Within PBE0-D3(BJ)/SMD//B3LYP-D4 with no outer waters, the aqueous conversion of [Cu(C6H5N3)2(H2O)]⁺ (T-shaped, singlet, ligand bound by 2 ring N, protonated at ring N ×2) to [Cu(C6H5N3)2]⁺ (linear, singlet, ligand bound by 2 ring N, protonated at ring N ×2) (balanced by liquid water; ligand, in any protonation state: benzotriazole) (remark: not checked against measurements) is found to have a standard free energy change ΔG° at 25 °C of -7.0 kJ mol⁻¹.
Within LC-ωPBE-D3(BJ)/SMD//B3LYP-D4 with no outer waters, the aqueous conversion of [Sn(NH2OH)(H2O)4]²⁺ (roughly square pyramidal, singlet, ligand bound by 1 O on N, protonated at amine N) to [Sn(NH2OH)(H2O)5]²⁺ (pentagonal pyramidal, singlet, ligand bound by 1 O on N, protonated at amine N) (balanced by liquid water; ligand, in any protonation state: hydroxylamine) (remark: not checked against measurements) is found to have a standard free energy change ΔG° at 25 °C of 9.9 kJ mol⁻¹.
the aqueous conversion of [Y(SO4)(OH)(H2O)6] (dodecahedral, singlet, ligand bound by 1 sulfuryl O) to [Y(SO4)(OH)(H2O)5] (pentagonal bipyramidal, singlet, ligand bound by 1 sulfuryl O) (balanced by liquid water; ligand, in any protonation state: sulfate) was studied in PBE0-D3(BJ)/SMD//B3LYP-D4 with no outer waters (remark: not checked against measurements), where its standard free energy change ΔG° at 25 °C equals 10.2 kJ mol⁻¹.
the aqueous conversion of [TaO(C2H4NO2)(OH)3]⁻ (distorted octahedral, singlet, ligand bound by 1 O on N and 1 carbonyl O, protonated at amide N) to [Ta(C2H4NO2)(OH)5]⁻ (pentagonal bipyramidal, singlet, ligand bound by 1 O on N and 1 carbonyl O, protonated at amide N) (balanced by liquid water; ligand, in any protonation state: acetohydroxamate) was studied in ωB97M-V/SMD//B3LYP-D4 with no outer waters (remark: not checked against measurements), where its standard free energy change ΔG° at 25 °C equals 27.0 kJ mol⁻¹.
the aqueous conversion of [Ru(H2PO4)2(OH)(H2O)3] (octahedral, doublet, ligand bound by 2 phosphoryl O, protonated at phosphoryl O ×4) to [Ru(HPO4)(H2PO4)(H2O)3] (octahedral, doublet, ligand bound by 3 phosphoryl O, protonated at phosphoryl O ×3) (balanced by liquid water; ligand, in any protonation state: phosphate) was studied in r2SCAN-D4/SMD//B3LYP-D4 with no outer waters (remark: not checked against measurements), where its standard free energy change ΔG° at 25 °C equals 17.3 kJ mol⁻¹.
the aqueous conversion of [Cu(CN)2(H2O)2]⁻ (seesaw, singlet, ligand bound by 2 C) to [Cu(CN)2]⁻ (linear, singlet, ligand bound by 2 C) (balanced by liquid water; ligand, in any protonation state: cyanide) was studied in ωB97M-V/SMD//B3LYP-D4 with 12 explicit outer waters and a learned potential's vibrations (remark: not checked against measurements; unsure by about 10 kJ/mol), where its standard free energy change ΔG° at 25 °C equals 18.0 kJ mol⁻¹.
the aqueous conversion of [Ru(C3H2O4)(OH)(H2O)4]⁻ (octahedral, singlet, ligand bound by 1 carboxyl O) to [Ru(C3H2O4)(OH)(H2O)3]⁻ (octahedral, singlet, ligand bound by 2 carboxyl O) (balanced by liquid water; ligand, in any protonation state: malonate) was studied in LC-ωPBE-D3(BJ)/SMD//B3LYP-D4 with no outer waters (remark: not checked against measurements), where its standard free energy change ΔG° at 25 °C equals -21.5 kJ mol⁻¹.
Within r2SCAN-D4/SMD//B3LYP-D4 with no outer waters, the aqueous conversion of [Y(C2O4)2(H2O)4]⁻ (dodecahedral, singlet, ligand bound by 4 carboxyl O) to [Y(C2O4)2(H2O)3]⁻ (pentagonal bipyramidal, singlet, ligand bound by 4 carboxyl O) (balanced by liquid water; ligand, in any protonation state: oxalate) (remark: not checked against measurements) is found to have a standard free energy change ΔG° at 25 °C of 8.9 kJ mol⁻¹.
Within PBE0-D3(BJ)/SMD//B3LYP-D4 with no outer waters, the aqueous conversion of [CeF4(H2O)3]⁻ (distorted capped trigonal prismatic, doublet) to [CeF4(H2O)]⁻ (trigonal bipyramidal, doublet) (balanced by liquid water) (remark: not checked against measurements) is found to have a standard free energy change ΔG° at 25 °C of -22.5 kJ mol⁻¹.
Within ωB97M-V/SMD//B3LYP-D4 with no outer waters, the aqueous conversion of [Ce(C2H6O2)(H2O)6]³⁺ (distorted square antiprismatic, doublet, ligand bound by 2 alcohol OH, protonated at coordinated alcohol O ×2) to [Ce(C2H6O2)(H2O)7]³⁺ (square antiprismatic, doublet, ligand bound by 1 alcohol OH, protonated at alcohol O and coordinated alcohol O) (balanced by liquid water; ligand, in any protonation state: ethylene glycol) (remark: not checked against measurements) is found to have a standard free energy change ΔG° at 25 °C of 11.3 kJ mol⁻¹.
the aqueous conversion of [Co(C7H6N2)(OH)(H2O)3]⁺ (trigonal bipyramidal, quartet, ligand bound by 1 ring N, protonated at ring N) to [Co(C7H5N2)(H2O)5]⁺ (octahedral, quartet, ligand bound by 1 ring N) (balanced by liquid water; ligand, in any protonation state: benzimidazole) was studied in PBE0-D3(BJ)/SMD//B3LYP-D4 with no outer waters (remark: not checked against measurements), where its standard free energy change ΔG° at 25 °C equals 9.2 kJ mol⁻¹.
the aqueous conversion of [La(C6H5O7)(OH)(H2O)5]⁻ (dodecahedral, singlet, ligand bound by 2 carboxyl O, protonated at alcohol O) to [La(C6H5O7)(OH)(H2O)5]⁻ (square antiprismatic, singlet, ligand bound by 2 carboxyl O, protonated at alcohol O) (ligand, in any protonation state: citrate) was studied in ωB97M-V/SMD//B3LYP-D4 with 12 explicit outer waters and a learned potential's vibrations (remark: not checked against measurements; unsure by about 10 kJ/mol), where its standard free energy change ΔG° at 25 °C equals 3.0 kJ mol⁻¹.